{"compound": "amorphous SiO2 with 4.1 OH per nm²", "system": "band of the Si-O stretch of O bonded to Ru and Si (mixed with the Si-O stretch of OH bonded to Si; one mode per cell) at the reacting site before the step O-H* + O-Ru(EtCp)* → (O)2Ru* + EtCpH (earlier: Ru(EtCp)(dmpd) binds at O-H and loses dmpd as Hdmpd; dmpd = 2,4-dimethylpentadienyl), 1.5 nm² cell", "method": "rev-vdW-DF2", "remark": "not checked against measurements; one small patch, and a learned potential made the glass", "infrared intensity per cell for polarization perpendicular to the surface [km/mol]": 7.1}